r2SCAN+rVV10 run on α-cristobalite SiO2(101) with single silanols (one OH per surface Si) at 4.9 per nm², reaction O-H* + SiMe3(NC4H8) → O-SiMe3* + pyrrolidine (first ligand exchange), surface supercell of 1.63 nm² finished: Si-O bond length of the newly formed bond in the product = 1.66 Å